Simulation summary

According to TM, tetragonal SrNiRuGe2 (I-4m2) has a calculated VBM–CBM gap of 0.00 eV.
According to HISS, rhombohedral Y3Sc3Zn2N2 (R-3m) (2/2 superlattice) has a calculated VBM–CBM gap of 0.00 eV.
According to DFT-HSE06, tetragonal NbPd (P4/nmm) has a calculated VBM–CBM gap of 0.00 eV.
At the DFT-HSE06 level, trigonal BaGaSb (P3m1) shows a calculated VBM–CBM gap of 0.42 eV.